Calculated properties

rhombohedral SrCu4As2 (R-3m, #166), -3% equibiaxial strain in (0001) | DFT-r2SCAN | strain normal to the (0001) plane 2.192 %
SnGe3Se2Te2 (Pm) | DFT (LDA) (remark: doubtful) | shear modulus (Hill average) 19.09 GPa | Young's modulus (Hill average) 48.11 GPa | Poisson's ratio (Hill average) 0.260 | longitudinal speed of sound in a polycrystal 3.083 km/s | transverse speed of sound in a polycrystal 1.756 km/s | elastic Debye temperature 198.4 K
tetragonal K2AgF4 (I4/mmm, #139), -1.5% equibiaxial strain in (110) | DFT-PBEsol | density of states within about 0.2 eV of the Fermi level 0.407 states/eV per atom | energy relative to the unstrained cell 1.291 meV/atom | mean in-plane stress, positive in tension -0.641 GPa
orthorhombic ScBa2NbO6 (Amm2, #38) | DFT-PBE | volume 15 Å³/atom
filled skutterudite LaRu4P12, +1% uniaxial deformation along [001] | r2SCAN+D3(BJ)-ATM | volume 15 Å³/atom
O3-type NaCrS2, -1% equibiaxial strain in (0001) | DFT-PBE | largest spin moment on one atom 2.712 μB [observed: unstrained NaCrS2 (R-3m): ordered moment 2.48 μB (for Cr, powder neutron diffraction)]
rhombohedral LiYPCl (R3m, #160), +1.5% equibiaxial strain in (0001) | r2SCAN+rVV10 | theoretical band gap 2.4 eV
trigonal Mg3H4O5 (P-3m1, #164), +1.6% uniaxial deformation along [1-100] | PBE+D3(BJ) | theoretical smallest direct gap 4.006 eV
trigonal Ti8Mo4CN3 (P-3m1, #164) | revPBE | theoretical band gap 0.0 eV
rhombohedral SrSc2SnO6 (R32, #155) | DFT-PBEsol | volume 13 Å³/atom
IrCu2Al6 (P2/m), at 8 GPa | DFT-r2SCAN | density of states within about 0.2 eV of the Fermi level 0.292 states/eV per atom
hexagonal GaB5N3P3 (P-6m2, #187) | rev-vdW-DF2 | electron effective mass 0.33 m_e